NpMo2O6 (neptunium molybdenum oxide) (No. 136); r2SCAN+U; enthalpy of formation -2.48 eV atom⁻¹
ScNi2Al (P63/mmc); r2SCAN meta-GGA; mean Bader effective charge Q_B of Sc 1.49 e; mean Bader effective charge Q_B of Ni -1.34 e; mean Bader effective charge Q_B of Al 1.18 e